## tetragonal Cu2GeSb2S6 (I-42m, no. 121)
optB86b-vdW results
magnetic moment: 0.00 Bohr magnetons per atom

## tetragonal Mn2FeS3 (P4/nmm, no. 129)
PBEsol results
density ρ: 4.71 g/cm^3
energy above the convex hull of competing phases: 82 meV/atom
density of states at the Fermi level: 0.36 per eV per atom

## δ-Ni2Al3
r2SCAN results
volume: 13.5 Å^3/atom

## triclinic MgCdSi (P1, no. 1)
r2SCAN results
magnetic moment: 0.00 Bohr magnetons per atom

## CrSn (R3)
r2SCAN results
volume: 19.7 Å^3/atom

## cubic Cu23BeAl8 (Fm-3m, no. 225)
r2SCAN results
compression modulus: 151 GPa

## (100)-oriented cubic Zn2SiO4 surface (Fd-3m, no. 227)
r2SCAN results
ionization potential (IP): 7.33 eV

## orthorhombic AlGe (Cmcm, no. 63)
r2SCAN results
volume: 19.8 Å^3/atom